Simulation summary

HSE06 predicts that the point defect Mo_Zr in baddeleyite (O2Zr) (charge 0, spin 1, about C1 symmetry, nucleus: Zr with 7 O at 2.05 to 2.28 Å, 3.43 Å from the atom with the most spin) (remark: not checked against measurements) has a quadrupole interaction constant eQV_zz/h for zirconium-91 of -21.4 MHz and a quadrupole asymmetry parameter of 0.22.
r2SCAN+rVV10//rev-vdW-DF2 gives cod* + O* -> cyclo[CH2CH2CHCHCH2CHCHCH]* + OH* on rhodium (100) (cod: 1,5-cyclooctadiene) (remark: the same calculation in rev-vdW-DF2 missed its lab check; a lower path, on which other bonds change too, may exist) a barrier height from the separately adsorbed reactants of 1.21 eV.
DD-RSH-CAM predicts that the point defect Ni_Cd in zinc blende CdTe (remark: this method missed its lab check) has an only stable charge state of 0.00 e.
r2SCAN+rVV10 predicts that wurtzite ZnO alloyed with Mn at 4.17% of the cation sites (stress-free, one quasi-random Zn46Mn2O48 cell, uniform polarization reversal through the layered hexagonal structure) has a V_TS per cation of 22.51 Å^3 and a c/a ratio at the transition state of 1.301.
binary-encounter-Bethe (BEB) theory on G0W0 levels//ωB97X-D3(BJ) gives gaseous AlCl(OH)2 (name: chlorodihydroxoaluminium) (remark: not checked against measurements) a position of the maximum in the electron ionisation cross-section of 80 eV.
r²SCAN gives Cr at the coincidence boundary between Mo (001) and TiN (001) (most stable site, one solute atom per 0.79 nm², matched at 8:9 surface cells, rotated by 45°, TiN strained by -0.7% and -0.7%) (remark: an idealized interface, with no sites tried inside the TiN) a shortest Cr-Ti distance from the solute of 2.49 Å, a shortest Cr-Mo distance from the solute of 2.55 Å, a Q_Bader(Cr solute) of -0.09 e, a Hirshfeld magnetic moment of the chromium solute of 1.82 Bohr magnetons and a Voronoi volume V_V of solute Cr of 14.5 Å^3.
DD-RSH-CAM predicts that the point defect Mg_Ge in Ge4SSe3 (P-1) (an ordered alloy, on the 2i site with 1 S + 2 Se neighbours at a mean 2.53 Å) has an only stable charge state of 0.00 e.
PBEsol on HSE06 geometries gives a S_O-Ge_Si pair in low quartz (O2Si) (charge +1, spin 1/2, about C1 symmetry, nucleus: S with 1 Si at 2.18 Å and 1 Ge at 2.25 Å, part of the defect and with the most spin) a ³³S quadrupolar coupling constant C_Q of -21.6 MHz and a N↑ − N↓ in the atom's Voronoi cell of 0.695 electrons.